- C on Si's site with added H near the interface of SiO2 on the polar faces of 4H-SiC, 3.2 Å into the 4H-SiC from interface 1, the Si face, (0001), of 4H-SiC against SiO2: HSE06 hybrid DFT (remark: one site in one model; the passivant doesn't stay bonded at the defect; not checked against measurements) passivation reaction energy referenced to H$_2$ molecules, with the Fermi level at midgap of 4H-SiC (negative = exothermic) 0.17 eV
- near-interface Ti_In after H addition in a stack of amorphous Al$_2$O$_3$ on (001)-oriented bixbyite In$_2$O$_3$, 3.7 Å into the bixbyite In2O3 from interface 1: HISS (remark: one site in one model; not checked against measurements) passivation energy (negative if exothermic) referenced to molecular H$_2$, for E$_F$ at mid-gap in bixbyite In$_2$O$_3$ -1.18 eV
- V_O–2H complex near the interface of a-SiO$_2$ on a-InGaZnO$_4$, 2.2 Å into the amorphous InGaZnO4 from interface 1: r2SCAN meta-GGA (remark: one site in one model; a lower structure may be missing; the passivant doesn't stay bonded at the defect; includes a wider rearrangement of the stack; an unsure charge correction; not checked against measurements) DFT reaction energy of passivation against H$_2$ molecules, E$_F$ at mid-gap in amorphous InGaZnO$_4$ (negative values exothermic) -3.52 eV
- substitutional Sn on an Ga site with added H near the amorphous Al$_2$O$_3$/amorphous InGa$_3$Zn$_2$O$_8$ interface, 0.7 Å into the amorphous InGa3Zn2O8 from interface 1: r2SCAN meta-GGA (remark: one site in one model; an unsure charge correction; not checked against measurements) DFT reaction energy of passivation against H$_2$ molecules, E$_F$ at mid-gap in amorphous InGa$_3$Zn$_2$O$_8$ (negative values exothermic) -1.46 eV
- an O vacancy with added 2 H near the interface of amorphous HfO2 on amorphous In3GaZn2O8, 0.1 Å into the amorphous HfO2 from interface 1: HISS (remark: one site in one model; a lower structure may be missing; the passivant doesn't stay bonded at the defect; a nearby site is lower; a lower state of another sort isn't counted; not checked against measurements) DFT reaction energy of passivation against H$_2$ molecules, E$_F$ at mid-gap in amorphous In$_3$GaZn$_2$O$_8$ (negative values exothermic) -3.06 eV